Relaxed structures from a DFT study of these cases:
- an N vacancy with added H near the interface of Si3N4 on the polar faces of GaN
- an N vacancy near the interface of Si3N4 on the polar faces of GaN

They can include metastable forms and reference structures, such as a clean host or a free molecule. Learned potentials proposed many of the starting structures, and made any amorphous part.

A periodic cell (Ga75H22N145Si50, charge +1, net moment 1 μB), relaxed in r2SCAN:
292
Lattice="11.4786 0 0 -0.4415 11.4701 0 -0.2932 -0.2245 23.9293" pbc="T T T"
H 7.251 10.301 0.022
N 10.158 1.223 0.444
N 0.031 6.619 0.541
N 9.18 4.393 0.68
N 1.684 0.421 0.844
N 6.99 1.957 0.799
N 3.837 2.704 0.836
N 0.762 3.553 0.831
N 6.129 4.972 0.76
N 2.165 8.851 0.822
N 10.536 9.626 0.782
N 4.3 11.085 0.78
N 3.06 5.764 0.859
N 8.3 7.346 0.926
N 5.261 8.072 0.888
N 7.417 10.399 1.013
Ga 8.737 2.487 1.241
Ga 1.789 7.021 1.34
Ga 10.133 7.828 1.332
Ga 9.232 10.965 1.312
Ga 6.524 0.265 1.44
Ga 3.371 0.893 1.449
Ga 0.401 1.668 1.351
Ga 5.688 3.163 1.399
Ga 10.947 4.858 1.4
Ga 7.842 5.547 1.446
Ga 4.754 6.253 1.401
Ga 0.838 10.172 1.379
Ga 2.582 4.074 1.454
Ga 6.994 8.61 1.546
Ga 3.914 9.333 1.484
N 0.354 1.723 3.334
N 8.795 2.488 3.267
N 10.965 4.805 3.321
N 1.705 7.083 3.332
N 10.105 7.828 3.309
N 9.221 10.921 3.303
N 6.53 0.185 3.398
N 3.468 0.935 3.405
N 5.65 3.248 3.365
N 2.569 3.991 3.401
N 7.872 5.531 3.371
N 4.818 6.308 3.378
N 3.905 9.356 3.408
N 0.806 10.108 3.364
N 6.997 8.605 3.457
Ga 7.01 1.985 3.949
Ga 1.678 0.435 3.984
Ga 10.091 1.223 3.988
Ga 3.898 2.721 4.019
Ga 0.805 3.488 3.982
Ga 9.209 4.25 3.966
Ga 6.098 5.015 4.008
Ga 3.029 5.793 3.963
Ga -0.033 6.569 3.955
Ga 8.337 7.317 3.977
Ga 5.223 8.075 4.045
Ga 2.12 8.854 4.011
Ga 10.527 9.63 3.967
Ga 7.453 10.421 3.998
Ga 4.341 11.149 4.049
N 7.005 1.977 5.926
N 0.814 3.483 5.943
N 9.213 4.261 5.926
N 3.029 5.792 5.936
N -0.029 6.525 5.903
N 8.326 7.324 5.938
N 1.677 0.43 5.965
N 10.093 1.201 5.957
N 3.898 2.729 5.974
N 6.113 5.022 5.957
N 5.224 8.091 5.987
N 2.123 8.868 5.967
N 10.516 9.594 5.971
N 7.455 10.408 5.956
N 4.34 11.151 5.997
Ga 10.116 7.78 6.433
Ga 7.878 5.532 6.546
Ga 6.555 0.203 6.595
Ga 3.438 0.953 6.616
Ga 0.378 1.711 6.621
Ga 8.76 2.475 6.577
Ga 5.669 3.231 6.581
Ga 2.577 4.011 6.587
Ga 10.984 4.749 6.561
Ga 4.786 6.293 6.586
Ga 1.727 7.074 6.559
Ga 6.998 8.627 6.552
Ga 3.888 9.368 6.604
Ga 0.798 10.131 6.639
Ga 9.211 10.894 6.622
H 10.182 7.408 8.159
N 8.748 2.512 8.532
N 5.665 3.244 8.536
N 2.575 4.024 8.55
N 10.991 4.76 8.522
N 7.888 5.59 8.493
N 4.787 6.299 8.538
N 1.706 7.101 8.511
N 6.998 8.652 8.504
N 3.874 9.362 8.548
N 6.541 0.197 8.56
N 3.437 0.967 8.574
N 0.385 1.723 8.598
N 0.776 10.138 8.614
N 9.204 10.938 8.579
Ga 9.198 4.302 9.128
Ga 0.017 6.504 9.126
Ga 5.207 8.095 9.139
Ga 10.078 1.256 9.206
Ga 6.985 1.984 9.188
Ga 3.895 2.752 9.214
Ga 0.846 3.493 9.245
Ga 6.113 5.016 9.157
Ga 3.019 5.798 9.193
Ga 8.202 7.353 9.176
Ga 2.114 8.875 9.237
Ga 7.446 10.425 9.208
Ga 4.312 11.148 9.179
Ga 1.704 0.445 9.295
Ga 10.513 9.77 9.44
N 9.189 4.358 11.046
N -0.086 6.666 11.013
N 8.347 7.393 11.044
N 10.055 1.268 11.143
N 6.137 5.001 11.102
N 2.994 5.822 11.134
N 5.246 8.063 11.07
N 4.274 11.106 11.113
N 6.987 1.976 11.153
N 3.893 2.776 11.165
N 0.822 3.548 11.234
N 2.136 8.856 11.187
N 7.434 10.417 11.171
N 1.721 0.451 11.271
N 10.562 9.828 11.451
Ga 6.468 0.174 11.722
Ga 8.763 2.582 11.703
Ga 10.948 4.882 11.653
Ga 7.863 5.625 11.733
Ga 4.79 6.267 11.707
Ga 10.095 7.956 11.728
Ga 6.987 8.62 11.72
Ga 5.662 3.23 11.781
Ga 1.669 7.076 11.811
Ga 3.929 9.298 11.758
Ga 3.49 0.986 11.867
Ga 0.346 1.727 11.859
Ga 2.599 4.068 11.927
Ga 9.108 11.052 11.948
Ga 0.948 10.142 12.07
H 3.757 1.133 13.444
H 0.2 1.532 13.393
N 6.102 0.007 13.551
N 8.939 2.96 13.552
N 10.795 5.207 13.575
N 8.078 5.78 13.635
N 5.01 6.107 13.595
N 9.994 7.816 13.619
N 6.983 8.281 13.589
N 1.395 7.138 13.725
N 4.061 8.685 13.74
N 2.949 4.283 13.794
N 5.577 3.142 13.859
N 9.022 0.006 13.951
H -0.014 4.539 13.995
N 1.585 9.825 13.975
H 6.549 3.39 14.085
Si 9.15 4.579 14.086
H 4.263 9.62 14.13
Si 8.401 7.424 14.152
Si 5.494 7.611 14.197
Si -0.22 6.842 14.266
Si 4.555 4.653 14.356
H 0.447 2.659 14.452
Si 2.387 8.337 14.486
H 9.321 10.979 14.504
Si 5.589 1.335 14.583
Si 6.952 11.185 14.631
Si 8.828 1.73 14.725
N 0.548 3.407 15.143
N 7.248 1.384 15.287
Si 2.173 3.906 15.265
Si 0.894 10.6 15.264
N 1.514 0.808 15.506
N 9.209 4.333 15.748
N 10.666 10.642 15.678
N 3.368 2.736 15.839
N 4.65 0.454 15.902
N 10.096 1.84 15.911
N 5.693 7.647 15.904
N 8.469 7.862 15.854
N 6.584 10.171 15.926
N -0.388 6.789 16.011
N 4.708 4.83 16.084
Si 10.618 3.462 16.175
N 2.803 8.036 16.167
Si -0.108 0.803 16.287
Si 3.016 1.175 16.278
H 9.042 5.116 16.368
N 1.952 5.256 16.392
Si 7.037 8.587 16.444
Si 9.804 7.583 16.9
Si 4.374 7.922 16.903
N 1.286 10.024 16.9
Si 5.266 10.86 16.923
Si 4.537 3.337 16.98
H 6.424 2.059 17.068
Si 3.446 5.389 17.202
Si 0.501 5.75 17.153
Si -0.369 10.193 17.303
N 4.244 9.571 17.529
N 11.077 4.206 17.614
Si 2.508 9.162 17.607
N 5.692 2.355 17.72
H 6.809 6.038 17.835
N 2.589 1.348 17.924
N 10.299 8.91 17.942
N -0.148 0.312 18.005
N 9.396 6.428 18.085
N 4.063 6.692 18.101
N 6.852 0.113 18.172
N 3.492 3.996 18.194
N 7.084 8.761 18.154
H 2.047 0.605 18.339
N 0.604 6.744 18.587
H 8.735 2.135 18.667
Si 7.925 5.983 18.793
Si 2.669 2.725 18.935
Si 7.37 10.354 18.883
N 9.643 2.199 19.121
Si 10.062 3.879 19.053
Si 5.911 1.266 19.152
N 8.355 4.418 19.334
N 2.107 8.841 19.338
Si 10.359 0.677 19.421
Si 10.565 6.505 19.371
N 8.977 10.664 19.505
Si 10.108 9.288 19.648
Si 6.501 8.116 19.72
Si 4.276 6.268 19.826
Si 1.605 7.26 19.943
N 4.976 -0.077 19.952
N 1.295 3.018 19.963
N 3.812 2.291 20.118
N 10.928 4.971 20.076
N 5.426 4.892 20.167
N 7.497 6.851 20.247
N 2.564 5.851 20.271
N 9.897 7.761 20.319
N 4.893 7.914 20.273
N 6.639 9.744 20.319
N 6.4 2.464 20.369
Si 7.114 4.028 20.433
N 2.141 0.309 20.504
Si 1.125 4.645 20.611
N -0.029 9.879 20.601
Si 1.716 10.054 20.585
Si 3.774 0.731 20.793
Si 4.894 3.358 20.754
Si 4.779 9.725 20.805
N 10.988 0.926 21.135
Si 1.129 1.587 21.051
H -0.388 10.693 21.116
Si 8.691 7.362 21.471
H 0.163 8.224 21.523
N 0.703 7.359 21.563
N 3.135 9.865 21.68
Si 7.258 10.083 21.918
N 8.361 0.275 22.146
N 7.361 4.293 22.172
N 0.774 4.819 22.321
N 8.203 8.735 22.327
N 4.514 3.627 22.413
N 9.544 6.016 22.364
N 5.528 10.135 22.408
H 7.558 0.82 22.483
N 4.077 0.929 22.471
Si 9.802 1.248 22.493
N 1.674 2.288 22.536
N 10.119 3.023 22.519
H 5.492 6.115 22.565
Si -0.165 6.227 22.642
Si 8.967 4.385 22.83
Si 5.784 4.715 22.936
Si 3.427 2.395 23.042
Si 0.38 3.34 23.036
Si 4.048 10.817 22.956
H 1.931 8.636 23.729
H 10.17 9.388 23.689
H 7.953 7.278 23.844
H 5.005 7.905 23.797

A periodic cell (Ga75H22N145Si50, charge -1, net moment 1 μB), relaxed in r2SCAN:
292
Lattice="11.4786 0 0 -0.4415 11.4701 0 -0.2932 -0.2245 23.9293" pbc="T T T"
H 7.241 10.333 0.01
N 10.156 1.225 0.44
N 0.028 6.621 0.532
N 9.177 4.395 0.671
N 1.679 0.422 0.832
N 6.986 1.961 0.786
N 3.833 2.705 0.836
N 0.76 3.555 0.828
N 6.123 4.972 0.754
N 3.055 5.765 0.843
N 2.158 8.854 0.82
N 10.531 9.631 0.772
N 4.295 11.086 0.778
N 8.292 7.349 0.908
N 5.248 8.073 0.876
N 7.412 10.408 1
Ga 8.73 2.491 1.254
Ga 10.125 7.834 1.332
Ga 9.228 10.966 1.322
Ga 0.399 1.669 1.361
Ga 5.687 3.165 1.411
Ga 10.943 4.86 1.406
Ga 7.839 5.551 1.444
Ga 4.745 6.255 1.41
Ga 1.785 7.022 1.351
Ga 0.831 10.175 1.391
Ga 6.521 0.273 1.452
Ga 3.362 0.893 1.459
Ga 2.58 4.08 1.462
Ga 6.984 8.616 1.531
Ga 3.905 9.333 1.491
N 0.351 1.728 3.334
N 8.79 2.495 3.264
N 10.962 4.81 3.315
N 1.699 7.083 3.326
N 10.097 7.832 3.285
N 9.215 10.927 3.296
N 6.521 0.196 3.397
N 3.46 0.939 3.406
N 5.647 3.254 3.366
N 2.566 3.994 3.4
N 7.868 5.531 3.353
N 4.813 6.31 3.374
N 6.983 8.617 3.429
N 3.896 9.36 3.406
N 0.798 10.11 3.361
Ga 1.669 0.433 4.003
Ga 10.085 1.227 3.997
Ga 7.007 1.993 3.967
Ga 3.895 2.725 4.033
Ga 0.8 3.497 3.998
Ga 9.207 4.263 3.98
Ga 6.102 5.025 4.022
Ga 3.023 5.799 3.982
Ga -0.049 6.582 3.978
Ga 8.328 7.326 3.971
Ga 2.109 8.852 4.026
Ga 10.516 9.623 3.987
Ga 7.446 10.422 4.004
Ga 5.221 8.081 4.053
Ga 4.334 11.151 4.06
N 7.006 1.99 5.93
N 0.814 3.491 5.949
N 9.217 4.278 5.927
N 3.03 5.793 5.938
N -0.05 6.547 5.89
N 8.281 7.333 5.884
N 7.44 10.418 5.946
N 1.67 0.428 5.971
N 10.087 1.217 5.952
N 3.901 2.729 5.98
N 6.119 5.029 5.96
N 5.208 8.099 5.981
N 2.111 8.866 5.97
N 10.498 9.606 5.951
N 4.332 11.155 5.999
Ga 6.551 0.212 6.602
Ga 3.429 0.952 6.631
Ga 0.373 1.717 6.631
Ga 8.765 2.499 6.592
Ga 5.674 3.247 6.599
Ga 2.58 4.016 6.6
Ga 10.991 4.786 6.583
Ga 7.89 5.569 6.579
Ga 4.79 6.301 6.598
Ga 1.707 7.069 6.587
Ga 10.044 7.803 6.582
Ga 6.988 8.631 6.58
Ga 3.874 9.366 6.621
Ga 9.201 10.902 6.628
Ga 0.769 10.117 6.653
H 10.835 7.479 8.087
N 8.762 2.55 8.54
N 5.682 3.276 8.547
N 11.039 4.771 8.541
N 7.954 5.68 8.507
N 4.84 6.298 8.541
N 1.856 7.065 8.528
N 6.922 8.704 8.509
N 6.523 0.24 8.559
N 3.419 0.961 8.584
N 0.392 1.721 8.601
N 2.599 4.012 8.558
N 3.858 9.376 8.558
N 0.722 10.096 8.617
N 9.181 10.981 8.565
Ga 9.226 4.364 9.123
Ga 6.205 5.07 9.15
Ga 0.114 6.547 9.143
Ga 8.481 7.631 9.08
Ga 5.218 8.105 9.142
Ga 10.079 1.257 9.2
Ga 7.001 2.013 9.185
Ga 3.913 2.746 9.212
Ga 0.859 3.493 9.244
Ga 3.095 5.777 9.204
Ga 2.1 8.862 9.231
Ga 7.426 10.446 9.182
Ga 4.307 11.152 9.174
Ga 1.668 0.397 9.289
Ga 10.366 9.557 9.354
N 8.343 7.395 11.036
N 10.064 1.27 11.143
N 9.209 4.358 11.052
N 6.159 5.002 11.103
N -0.043 6.639 11.051
N 5.243 8.063 11.082
N 4.28 11.106 11.115
N 6.998 1.977 11.157
N 3.908 2.768 11.172
N 0.841 3.533 11.241
N 3.025 5.806 11.151
N 2.137 8.849 11.196
N 7.434 10.42 11.16
N 1.73 0.441 11.28
N 10.557 9.813 11.461
Ga 10.969 4.875 11.649
Ga 6.481 0.168 11.711
Ga 8.777 2.587 11.694
Ga 7.888 5.654 11.696
Ga 4.817 6.264 11.704
Ga 10.094 7.94 11.705
Ga 7.006 8.605 11.694
Ga 3.927 9.293 11.748
Ga 3.502 0.979 11.849
Ga 5.681 3.241 11.764
Ga 1.691 7.061 11.82
Ga 0.353 1.718 11.854
Ga 2.612 4.06 11.921
Ga 9.127 11.033 11.904
Ga 0.917 10.124 12.043
H 0.21 1.543 13.396
N 6.095 -0.016 13.542
H 3.843 1.157 13.452
N 8.935 2.956 13.555
N 10.797 5.197 13.584
N 8.078 5.779 13.63
N 5.014 6.105 13.604
N 10.003 7.805 13.624
N 6.985 8.289 13.594
N 1.409 7.125 13.746
N 2.951 4.272 13.801
N 4.062 8.678 13.752
N 5.576 3.145 13.856
N 9.007 0.012 13.955
H -0.014 4.529 13.998
N 1.592 9.817 13.986
H 6.548 3.384 14.088
Si 9.146 4.578 14.075
Si 8.406 7.42 14.136
H 4.266 9.618 14.127
Si 5.501 7.612 14.191
Si 4.559 4.649 14.349
Si -0.216 6.834 14.258
H 0.441 2.657 14.446
Si 5.553 1.321 14.543
Si 2.391 8.333 14.487
H 9.308 10.977 14.487
Si 6.942 11.183 14.623
Si 8.809 1.722 14.716
N 0.549 3.389 15.155
N 7.222 1.381 15.275
Si 2.173 3.897 15.264
Si 0.894 10.59 15.264
N 1.509 0.8 15.51
N 9.204 4.332 15.746
N 10.667 10.634 15.685
N 3.363 2.725 15.847
N 4.638 0.438 15.902
N 10.081 1.834 15.915
N 5.694 7.641 15.908
N 8.472 7.86 15.852
N 6.581 10.17 15.928
N -0.384 6.783 16.015
N 4.708 4.821 16.086
Si 10.608 3.455 16.168
N 2.803 8.03 16.181
Si -0.117 0.798 16.278
Si 3.011 1.163 16.28
H 9.051 5.124 16.355
N 1.953 5.244 16.399
Si 7.039 8.584 16.434
Si 9.806 7.58 16.891
Si 4.377 7.917 16.904
N 1.288 10.026 16.911
Si 5.261 10.855 16.914
H 6.406 2.036 17.046
Si 4.535 3.328 16.975
Si 0.499 5.744 17.149
Si 3.449 5.382 17.2
Si -0.366 10.193 17.305
N 4.248 9.565 17.539
N 11.07 4.2 17.612
Si 2.51 9.156 17.605
N 5.69 2.343 17.713
H 6.809 6.035 17.83
N 2.587 1.34 17.929
N 10.304 8.907 17.943
N -0.152 0.311 18.006
N 9.396 6.429 18.084
N 4.068 6.683 18.103
N 6.853 0.109 18.172
N 3.496 3.989 18.196
N 7.087 8.757 18.15
H 2.034 0.601 18.338
H 8.743 2.127 18.642
N 0.605 6.735 18.589
Si 7.925 5.981 18.787
Si 2.667 2.72 18.932
Si 7.369 10.349 18.878
Si 10.058 3.875 19.047
Si 5.913 1.262 19.145
N 9.635 2.195 19.125
N 8.35 4.415 19.328
N 2.108 8.835 19.341
Si 10.357 0.675 19.421
Si 10.564 6.501 19.368
N 8.975 10.66 19.507
Si 10.108 9.284 19.645
Si 6.5 8.114 19.715
Si 4.276 6.263 19.823
N 4.974 -0.076 19.949
Si 1.604 7.254 19.943
N 1.291 3.014 19.96
N 3.804 2.29 20.122
N 10.923 4.965 20.073
N 5.425 4.888 20.164
N 7.496 6.848 20.241
N 2.564 5.846 20.272
N 9.898 7.758 20.317
N 4.894 7.911 20.274
N 6.636 9.743 20.315
N 6.395 2.462 20.362
Si 7.111 4.027 20.43
N 2.14 0.305 20.507
Si 1.119 4.639 20.609
N -0.03 9.876 20.601
Si 1.716 10.05 20.585
Si 3.773 0.729 20.794
Si 4.891 3.355 20.752
Si 4.778 9.726 20.802
N 10.986 0.922 21.135
Si 1.127 1.585 21.051
H -0.389 10.692 21.113
Si 8.691 7.358 21.466
H 0.163 8.219 21.522
N 0.703 7.354 21.561
N 3.135 9.864 21.677
Si 7.257 10.082 21.914
N 8.36 0.273 22.145
N 7.359 4.29 22.166
N 0.769 4.816 22.316
N 8.202 8.733 22.313
N 4.512 3.625 22.409
N 9.542 6.012 22.355
N 5.527 10.137 22.402
H 7.562 0.808 22.51
N 4.076 0.928 22.469
Si 9.8 1.247 22.503
N 1.674 2.289 22.532
N 10.119 3.021 22.512
H 5.494 6.108 22.554
Si -0.167 6.224 22.646
Si 8.965 4.382 22.83
Si 5.781 4.711 22.938
Si 3.425 2.394 23.046
Si 0.378 3.338 23.039
Si 4.048 10.818 22.96
H 1.923 8.638 23.728
H 10.171 9.401 23.68
H 7.946 7.276 23.826
H 4.98 7.901 23.785

A periodic cell (Ga75H22N145Si50, charge +2), relaxed in r2SCAN:
292
Lattice="11.4786 0 0 -0.4415 11.4701 0 -0.2932 -0.2245 23.9293" pbc="T T T"
H 7.248 10.285 0.031
N 10.155 1.223 0.449
N 0.026 6.62 0.55
N 9.177 4.395 0.69
N 6.986 1.956 0.805
N 3.833 2.705 0.844
N 0.758 3.556 0.84
N 6.124 4.974 0.768
N 2.159 8.848 0.838
N 10.532 9.624 0.79
N 4.296 11.084 0.787
N 1.679 0.419 0.856
N 3.05 5.768 0.877
N 8.296 7.346 0.932
N 5.257 8.072 0.899
N 7.414 10.394 1.022
Ga 8.733 2.486 1.239
Ga 10.127 7.827 1.338
Ga 9.228 10.962 1.316
Ga 6.521 0.262 1.441
Ga 0.396 1.669 1.352
Ga 5.684 3.163 1.401
Ga 10.944 4.863 1.412
Ga 4.747 6.254 1.408
Ga 1.777 7.021 1.359
Ga 0.832 10.17 1.388
Ga 3.368 0.892 1.452
Ga 2.577 4.074 1.46
Ga 7.837 5.549 1.453
Ga 3.909 9.331 1.489
Ga 6.991 8.605 1.559
N 0.347 1.721 3.339
N 8.789 2.48 3.268
N 10.958 4.811 3.34
N 10.095 7.827 3.315
N 9.217 10.913 3.312
N 6.524 0.178 3.403
N 3.464 0.931 3.411
N 5.645 3.244 3.369
N 2.564 3.987 3.409
N 7.863 5.532 3.381
N 4.806 6.304 3.387
N 1.684 7.076 3.358
N 3.899 9.349 3.416
N 0.799 10.103 3.378
N 6.994 8.597 3.472
Ga 7.002 1.978 3.943
Ga 1.672 0.432 3.978
Ga 10.085 1.217 3.983
Ga 3.893 2.717 4.017
Ga 0.799 3.486 3.978
Ga 9.197 4.243 3.957
Ga 6.087 5.012 4.007
Ga 3.016 5.791 3.968
Ga -0.06 6.58 3.99
Ga 8.34 7.314 3.996
Ga 2.114 8.847 4.016
Ga 10.519 9.617 3.976
Ga 7.447 10.414 3.998
Ga 4.336 11.142 4.049
Ga 5.217 8.068 4.05
N 6.994 1.965 5.926
N 0.808 3.475 5.942
N 9.194 4.243 5.916
N 3.01 5.789 5.949
N 1.675 0.424 5.97
N 10.087 1.192 5.963
N 3.889 2.722 5.977
N 6.095 5.013 5.959
N -0.072 6.541 5.959
N 8.326 7.316 5.962
N 5.216 8.079 5.996
N 2.119 8.855 5.981
N 10.513 9.586 5.986
N 7.45 10.398 5.963
N 4.334 11.139 6.003
Ga 10.962 4.728 6.538
Ga 7.863 5.515 6.535
Ga 6.55 0.192 6.588
Ga 3.438 0.946 6.606
Ga 0.374 1.705 6.611
Ga 8.747 2.461 6.563
Ga 5.661 3.221 6.576
Ga 2.57 4.004 6.582
Ga 4.771 6.283 6.587
Ga 1.708 7.066 6.575
Ga 10.081 7.804 6.577
Ga 6.99 8.614 6.553
Ga 3.886 9.356 6.605
Ga 0.8 10.123 6.617
Ga 9.208 10.884 6.602
N 8.739 2.477 8.526
N 5.659 3.224 8.535
N 10.957 4.756 8.493
N 7.862 5.545 8.481
N 4.756 6.283 8.548
N 1.621 7.08 8.541
N 7.018 8.617 8.509
N 6.544 0.175 8.56
N 3.448 0.958 8.571
N 0.384 1.719 8.598
N 2.569 4.015 8.553
N 3.88 9.337 8.559
N 0.817 10.13 8.617
N 9.212 10.892 8.583
Ga -0.26 6.629 8.886
Ga 9.184 4.274 9.102
Ga 6.102 5.001 9.141
Ga 8.318 7.318 9.076
Ga 5.232 8.068 9.13
Ga 10.075 1.254 9.194
Ga 6.977 1.965 9.183
Ga 3.896 2.746 9.208
Ga 0.829 3.517 9.219
Ga 2.968 5.798 9.181
Ga 2.133 8.827 9.23
Ga 7.433 10.391 9.201
Ga 4.316 11.13 9.171
Ga 1.73 0.466 9.288
Ga 10.603 9.928 9.428
H 0.631 7.234 10.765
N -0.229 6.701 10.882
N 9.23 4.363 11.026
N 8.345 7.401 10.987
N 10.067 1.255 11.132
N 6.174 4.973 11.092
N 3.047 5.771 11.143
N 5.25 8.047 11.068
N 4.28 11.097 11.11
N 7.005 1.968 11.151
N 3.91 2.748 11.165
N 0.845 3.541 11.219
N 2.148 8.788 11.214
N 7.433 10.406 11.166
N 1.72 0.417 11.264
N 10.558 9.788 11.366
Ga 10.993 4.874 11.619
Ga 6.477 0.173 11.725
Ga 8.781 2.587 11.69
Ga 7.897 5.629 11.694
Ga 4.872 6.24 11.697
Ga 10.026 7.964 11.748
Ga 6.993 8.603 11.698
Ga 5.679 3.212 11.783
Ga 3.966 9.308 11.756
Ga 3.492 0.963 11.876
Ga 0.355 1.716 11.851
Ga 2.624 4.011 11.936
Ga 9.093 11.054 11.933
Ga 2.047 7.048 12.062
Ga 0.965 10.112 12.073
H 3.7 1.105 13.444
H 0.228 1.525 13.386
N 8.968 2.97 13.534
N 10.828 5.237 13.537
N 6.109 0.018 13.554
N 8.105 5.796 13.6
N 5.013 6.119 13.595
N 10.006 7.842 13.624
N 6.99 8.286 13.579
N 2.954 4.304 13.793
N 1.43 7.148 13.805
N 4.064 8.702 13.752
N 9.041 0.005 13.934
N 5.585 3.146 13.862
H 0.013 4.564 13.971
N 1.569 9.833 13.983
H 6.556 3.399 14.084
Si 9.173 4.594 14.058
H 4.283 9.644 14.122
Si 8.403 7.434 14.157
Si 5.503 7.623 14.206
Si -0.217 6.854 14.277
H 0.46 2.675 14.449
Si 4.563 4.66 14.363
H 9.339 10.985 14.499
Si 5.619 1.347 14.602
Si 2.404 8.388 14.553
Si 6.969 11.19 14.628
Si 8.852 1.743 14.713
N 0.553 3.437 15.124
N 7.277 1.393 15.278
Si 2.18 3.923 15.271
Si 0.89 10.625 15.275
N 1.518 0.829 15.509
N 9.23 4.361 15.719
N 10.668 10.66 15.686
N 3.376 2.752 15.837
N 4.665 0.472 15.903
N 10.11 1.86 15.902
N 5.696 7.665 15.909
N 8.473 7.868 15.853
N 6.599 10.185 15.927
N -0.384 6.802 16.011
N 4.716 4.844 16.086
Si 10.628 3.483 16.166
N 2.812 8.059 16.203
Si -0.105 0.82 16.303
Si 3.024 1.193 16.281
H 9.046 5.135 16.345
N 1.962 5.274 16.393
Si 7.046 8.6 16.453
Si 9.807 7.594 16.908
Si 4.39 7.94 16.93
N 1.291 10.04 16.903
Si 5.282 10.878 16.934
Si 4.544 3.35 16.986
H 6.445 2.085 17.088
Si 3.454 5.403 17.211
Si 0.509 5.761 17.161
Si -0.365 10.207 17.312
N 4.256 9.593 17.54
N 11.082 4.218 17.61
Si 2.516 9.191 17.632
N 5.698 2.37 17.725
H 6.816 6.046 17.835
N 2.597 1.361 17.924
N 10.303 8.922 17.945
N -0.143 0.326 18.012
N 9.401 6.435 18.086
N 4.077 6.702 18.11
N 6.857 0.129 18.179
N 3.496 4.006 18.194
N 7.088 8.773 18.158
H 2.063 0.615 18.344
N 0.608 6.757 18.589
H 8.723 2.147 18.704
Si 7.929 5.991 18.797
Si 2.678 2.734 18.942
Si 7.374 10.367 18.892
N 9.649 2.209 19.119
Si 10.065 3.888 19.055
Si 5.908 1.278 19.165
N 8.359 4.427 19.338
N 2.111 8.855 19.346
Si 10.361 0.689 19.43
Si 10.57 6.513 19.377
N 8.982 10.675 19.507
Si 6.506 8.125 19.729
Si 10.11 9.297 19.657
Si 4.283 6.276 19.84
N 4.98 -0.072 19.958
N 1.307 3.027 19.971
Si 1.608 7.269 19.951
N 3.83 2.292 20.112
N 10.936 4.978 20.076
N 5.43 4.9 20.175
N 7.501 6.859 20.249
N 2.568 5.861 20.274
N 9.899 7.769 20.322
N 4.897 7.924 20.28
N 6.644 9.754 20.325
N 6.409 2.473 20.377
Si 7.119 4.04 20.442
N 2.145 0.32 20.507
Si 1.131 4.652 20.619
N -0.027 9.888 20.608
Si 1.718 10.066 20.598
Si 3.779 0.736 20.8
Si 4.901 3.364 20.764
Si 4.782 9.733 20.814
N 10.99 0.935 21.139
Si 1.132 1.595 21.057
H -0.387 10.702 21.123
Si 8.694 7.369 21.478
H 0.163 8.23 21.529
N 0.704 7.365 21.567
N 3.136 9.873 21.687
Si 7.26 10.092 21.926
N 8.362 0.283 22.147
N 7.361 4.303 22.181
N 0.775 4.825 22.328
N 8.206 8.742 22.331
N 4.512 3.633 22.419
N 9.547 6.022 22.368
N 5.53 10.142 22.415
H 7.557 0.83 22.477
N 4.078 0.935 22.478
Si 9.801 1.254 22.499
N 1.674 2.293 22.544
N 10.118 3.029 22.526
H 5.489 6.122 22.575
Si -0.164 6.232 22.65
Si 8.967 4.392 22.839
Si 5.782 4.722 22.944
Si 3.425 2.4 23.049
Si 0.379 3.346 23.044
Si 4.049 10.822 22.963
H 1.921 8.626 23.745
H 10.168 9.387 23.697
H 5.005 7.904 23.808
H 7.946 7.278 23.85
